First-principles data

Ni7Pd2As2 [P-1, no. 2]
functional: r2SCAN
DOS at the Fermi level: 0.69 per eV per atom

TiZnBi [I4/mmm, no. 139]
functional: r2SCAN
bulk modulus: 71 GPa

YSc2InO [P4/mmm, no. 123]
functional: r2SCAN
hyperbolic spectral bandwidth Δ(ħω): 0.00 eV
mean interband ε″ (800–2500 nm): 16

Ti4Ta2Si3C3 [C2/c, no. 15]
functional: r2SCAN
⟨V_Bader⟩(Ti): 9.0 Å3
⟨V_Bader⟩(Ta): 13.2 Å3
⟨V_Bader⟩(Si): 19.5 Å3
⟨V_Bader⟩(C): 12.0 Å3

SrRh2Sb2 [I4/mmm]
functional: r2SCAN
ε2^inter(3 eV): 8.5
ε2^inter(5 eV): 6.3

C17H16ClCuN3O2 [P2_1, no. 4]
functional: r2SCAN+rVV10
V/N: 10.0 Å³ per atom

Ca3Au2In [P4/mmm, no. 123]
functional: r2SCAN
orbital-resolved DOS at EF for Ca 3d (eV⁻¹ per Ca atom): 0.48
orbital-resolved DOS at EF for Au 5d (eV⁻¹ per Au atom): 0.046
orbital-resolved DOS at EF for In 5s (eV⁻¹ per In atom): 0.051
orbital-resolved DOS at EF for In 5p (eV⁻¹ per In atom): 0.68

NiRh5Ga6 [C2/m, no. 12]
functional: r2SCAN
bare plasma frequency ωpl: 4.67 eV
√⟨v_F²⟩: 6.20 ×10⁵ m/s
ρ0λ product: 15.7 ×10⁻¹⁶ Ω m²
plasma frequency along the direction where it is lowest: 4.10 eV
maximum plasma frequency: 5.41 eV
ρ0λ along the best axis: 11.6 ×10⁻¹⁶ Ω m²